Simulation summary

When a neutral Si vacancy in Sr3VSi2O8 in P-3m1 (42-atom cell) is calculated with r²SCAN, the mean outward shift of the defect site's first shell of neighbours is 0.280 Å and the largest shift of a host atom is 0.763 Å.
When substitutional Sn on the S site in 2H-TaS2 (sublattice concentration 1/16) is calculated with HSE06+D3(BJ) (remark: doubtful: the average over energy may be far from the value at the Fermi level itself, and can even change the other way), the density of states within about 0.4 eV of the Fermi level is 0.318 states/eV per atom.
We ran HSE on a (11-20)-oriented surface of Mg2Cd3SeTe4 in R3m, #160 (6.8 Å thin film) and found that its electron affinity is 3.46 eV.
When substitutional Ag on the Ir site in CoSb2-type IrN2 (sublattice concentration 1/16) is calculated with GGA-PBEsol, the substitution energy is 3.05 eV.
When substitutional Ti on the Sc site (site 1 of 2) in ScGaO3 in R3, #146 (sublattice concentration 1/8) is calculated with HSE, the lattice constant a is 5.138 Å, the lattice constant c is 14.74 Å, the mean distance from the doped site to its 6 nearest neighbours is 2.068 Å and the change in volume per atom is -0.282 %.
When substitutional Sn on the Ga site in Mg8Ga in I4/mmm, #139 (sublattice concentration 1/8) is calculated with GGA-PBEsol, the density of states within about 0.4 eV of the Fermi level is 0.391 states/eV per atom.
When a neutral H interstitial in Ga5AlAs2Sb4 in Cm, #8 (vs. pure elements, 36 atoms/cell) is calculated with GGA-PBEsol, the defect formation energy is 1.03 eV.
When Se substituting for Al in AlSb in F-43m (1 in 27) is calculated with DFT-LDA (remark: doubtful: it includes the strain energy of another functional's geometry), the substitution energy is 1.93 eV.
We ran GGA-PBEsol on a (100)-oriented surface of BaCrS2 in P4/nmm, #129 (11.4 Å thin film) and found that its work function is 3.22 eV.
When Mn2Fe4CoNi5 in Pmm2 is calculated with GGA-PBEsol, the density of states within about 0.4 eV of the Fermi level is 1.150 states/eV per atom, the spin polarisation near the Fermi level is 10.96 % and the largest spin moment on one atom is 2.532 μB.
We ran r²SCAN on Sr3CaRh2Ag2N2 in Fmmm and found that its transverse speed of sound in a polycrystal is 2.497 km/s and its elastic Debye temperature is 298.2 K.
We ran HSE on a (101) film of RhAu4 (about 10 Å thick ({531} on the underlying cubic axes), with Cu for the outermost Au) and found that its calculated band gap is 0.00 eV.
When substitutional Cd on the Cu site (site 2 of 2) in wurtz-kesterite Cu2ZnSiS4 (sublattice concentration 1/8) is calculated with N12 (remark: doubtful: it includes the strain energy of another functional's geometry), the substitution energy is 2.01 eV.
When the (110) surface of Sc5ZrIn4 in P4/mmm (9.3 Å film) is calculated with GGA-PBEsol, the surface energy is 1.20 J/m2.
When substitutional Bi on the Sn site (next to 1 Ge and 3 Sn) in Sn5Ge4Si3 in Cm, #8 (sublattice concentration 1/15) is calculated with r²SCAN+rVV10+SOC, the density of states within about 0.4 eV of the Fermi level is 0.205 states/eV per atom.
We ran DFT-LDA on ScNbGe in P4/nmm, #129 and found that its density of states within about 0.2 eV of the Fermi level is 1.048 states/eV per atom.
We ran MACE-MPA-0 (machine-learned potential) on PdCuZnAl in P4mm and found that its elastic constant C44 is 74.58 GPa and its Poisson's ratio (Hill average) is 0.357.
We ran HSE on Sr2CaAl7 in P-4m2, #115 and found that its density of states within about 0.4 eV of the Fermi level is 0.303 states/eV per atom.
When the (110) surface of Ir2PtNiAl4 in P4mm (8.3 Å film) is calculated with GGA-PBEsol, the surface energy is 1.88 J/m2.
We ran HSE on Si substituting for Ga (9-fold site) in LaPt6Ga4 in P-6m2 (1 in 12) and found that its substitution energy is -0.40 eV.
When Ba2CoB2O6 in C2/m is calculated with PBEsol+DMFT (remark: not the ground state), the calculated band gap is 4.87 eV.
We ran DFT-LDA on a neutral missing Te atom (site 1 of 4) in Cd6SSeTe4 in P3m1, #156 (36 atoms per supercell) and found that its calculated widest gap near the Fermi level is 0.270 eV and its calculated gap between filled and empty levels is 0.270 eV.
When the (110) surface of Co2Pt in I4/mmm (7.4 Å film) is calculated with HSE (remark: doubtful: it includes the strain energy of another functional's geometry), the surface energy is 1.67 J/m2.
When substitutional As on the Te site (next to 2 Mo and 1 V) in V2WMoTe8 in Pmm2, #25 (sublattice concentration 1/16) is calculated with GGA-PBEsol, the density of states within about 0.4 eV of the Fermi level is 0.595 states/eV per atom, the net spin moment of the cell is 3.005 μB and the largest spin moment on one atom is 1.048 μB.
We ran HSE on S substituting for Se (next to 3 Cu and 1 Ge) in orthorhombic Cu2GeSe3 in Imm2 (1 in 15) and found that its density of states within about 0.4 eV of the Fermi level is 0.051 states/eV per atom.
We ran r²SCAN on a (110)-oriented surface of Pb2SeO4F2 in C2/c, #15 (8.7 Å thin film) and found that its electron affinity is 2.21 eV.
We ran HSE on Ni3Si4 in C2/m (remark: doubtful: it includes the strain energy of another functional's geometry) and found that its energy of formation is -0.40 eV/atom.
When a neutral missing Ga atom in GaAlSeS in P-3m1, #164 (32 atoms per supercell) is calculated with MVS (remark: doubtful: the moment doesn't fit the electron count, so bands are partly filled on this k-mesh), the net spin moment of the cell is 0.868 μB and the largest spin moment on one atom is 0.155 μB.
When Nb substituting for Ga in chalcopyrite CuGaSe2 in I-42d (1 in 10) is calculated with r²SCAN, the net spin moment of the cell is 2 μB and the largest spin moment on one atom is 1.321 μB.
When CaAuIn in Pnma, #62 is calculated with HSE12, the density of states within about 0.4 eV of the Fermi level is 0.328 states/eV per atom.
When the (110) surface of Ti2MoNi in P4/mmm (6.6 Å film) is calculated with DFT-LDA, the density of states within about 0.2 eV of the Fermi level is 1.220 states/eV per atom.
When a sheet of Sc2S2BrI in Pmm2 (1 layer) is calculated with HSE06+D3, the mean distance to the nearest neighbour is 2.628 Å, the height between the outermost atoms is 6.082 Å, the lattice constant a is 3.828 Å and the lattice constant b is 5.065 Å.